Pb4SnSSe4 [C2/m] | HSE06 | calculated minimum direct band gap: 0.542 eV
CaMgLa2 [P4mm], (110) face, 10.4 Å slab | r2SCAN | vacuum work function: 2.8 eV
Ca2Ir2O7 [I41/amd], sulfur substituting for oxygen (next to 2 Ir), 1 of 28 replaced | r2SCAN | unit-cell edge length a: 7.250 Å | c lattice constant: 10.32 Å | mean distance between the dopant and its 2 nearest neighbours: 2.179 Å | change in cell volume per atom: 2.582 %
MgYPt2 [P4/mmm] | PBEsol | volume per atom: 18 A^3/atom
Cr2Ir3B5 [Imm2] | HISS | density of states N(E) averaged over approximately E_F ± 0.4 eV: 0.321 states/eV per atom
In4GaAlSb6 [C2], cadmium substituting for indium (site 2 of 4), 1 of 12 replaced | LDA (remark: doubtful: it includes the strain energy of another functional's geometry) | ΔE_sub: 0.1 eV
V2Pd [P4/nmm] | GAM | density of states N(E) averaged over approximately E_F ± 0.4 eV: 1.018 states/eV per atom
AuAgSb [F-43m], (110) surface, 13.6 Å film | MGGAC | density of states N(E) averaged over approximately E_F ± 0.2 eV: 0.401 states/eV per atom
SiS2 [Pna21], (100) face, 11.7 Å slab | HSE06 | calculated band-gap energy: 2.3 eV
RuAl6Si2 [P-62m] | r2SCAN | formation energy: -0.2 eV atom⁻¹
Fe2AgS3, (001) slab, approximately 11 Å thick, with Se on the outermost S sites | vdW-DF-cx (remark: doubtful) | density of states N(E) averaged over approximately E_F ± 0.2 eV: 0.715 states/eV per atom | spin polarisation in the vicinity of the Fermi level: -1.40 % | maximum local spin moment: 2.375 μ_B
Fe3N2 [Pnma], (001) surface, 16.5 Å film | HISS | net magnetic moment μ: 1.9 μB per atom
Sr2NiRu3Ge4 [C222] | PBEsol (remark: doubtful: it relaxed to a cell whose proportions differ from the given one's by over 8%) | density of states N(E) averaged over approximately E_F ± 0.4 eV: 0.505 states/eV per atom | Hill shear modulus: 54.78 GPa | E_VRH: 137.1 GPa | highest phonon frequency at q = 0 for the cell used in the calculation: 285.5 cm⁻¹ | alloy formation enthalpy from the I4/mmm parent compounds SrRu2Ge2 and SrNi2Ge2: -9.027 meV atom⁻¹ | ν_H: 0.251
In5GaP6 [C2], (100) face, 6.2 Å slab | HISS | E_vac − E_CBM: 4.3 eV
Fr2Ni3Te4 [Fmmm], (110) face, 5.7 Å slab | BEEF-vdW | calculated band-gap energy: 0.0 eV
Ga2GeO5 [Pnnm] | r2SCAN | median energy of optical excitations: 10.83 eV
Ti2TaFe [P4/mmm] | r2SCAN | volume per atom: 15 A^3/atom
Nb15In [Pm-3m], neutral indium-on-niobium antisite defect (site 3 of 4), 32-atom simulation cell | r2SCAN | density of states N(E) averaged over approximately E_F ± 0.4 eV: 1.032 states/eV per atom
ScPd2Ni [P4/mmm] | MACE-MPA-0 (machine-learned potential) | elastic stiffness constant C44: 79.11 GPa | ν_H: 0.302
HfZr3Zn2In5 [Pm] | PBEsol | polycrystalline longitudinal sound velocity: 4.555 km/s | v_t (polycrystal): 2.603 km/s | θ_D from the mean sound velocity: 316.4 K
MnNiSn [F-43m], (110) face, 4.1 Å slab | PBEsol (remark: doubtful) | spin polarisation in the vicinity of the Fermi level: -49.96 %
YSb4Te7 [P-3m1], silicon substituting for antimony (6-fold site), 1 of 12 replaced | rVV10 (remark: doubtful) | ΔE_sub: 0.4 eV
CrRh [P4/mmm], (110) face, 7.4 Å slab | LDA (remark: doubtful: it includes the strain energy of another functional's geometry) | E_surf: 4.1 J/m²
BeCdSn2As4 [I-42m], neutral beryllium vacancy, 32-atom simulation cell | HSE06 | calculated widest band gap in the vicinity of the Fermi level: 0.266 eV | calculated electronic gap between occupied and empty levels: 0.000 eV
NaY2AgSe4 [P2/m], neutral silver-on-selenium antisite defect (next to 1 Ag, 2 Na and 3 Y), 32-atom simulation cell, with respect to the elemental phases | PET-OMat-S (machine-learned potential) | defect formation enthalpy ΔH_f: 3.4 eV
Sr2O5I [C2], (100) face, 13.6 Å slab | SevenNet-0 (machine-learned potential) | E_surf: 0.9 J/m²
LaYRu2Zn [Cm], Ti substituting for Y, 1 in 6 | HSE06 | density of states N(E) averaged over approximately E_F ± 0.4 eV: 0.476 states/eV per atom
BiSb7O14 [P1] | TPSS (remark: doubtful: it includes the strain energy of another functional's geometry) | formation energy: -1.4 eV atom⁻¹
Sc2RuZn4 [P4/nmm], (100) face, 16.7 Å slab | HSE06 | calculated band-gap energy: 0.0 eV
Ag [Fm-3m], Ru substituting for Ag, 1 in 27 | HSE06 (remark: doubtful) | density of states N(E) averaged over approximately E_F ± 0.4 eV: 0.289 states/eV per atom
CsClF6 [R-3], (11-20) surface, 7.9 Å film | r2SCAN+SOC | E_vac − E_CBM: 4.6 eV
CaMg14Hf [P4/mmm], neutral magnesium vacancy (site 2 of 5), 32-atom simulation cell | mTASK | density of states N(E) averaged over approximately E_F ± 0.4 eV: 0.470 states/eV per atom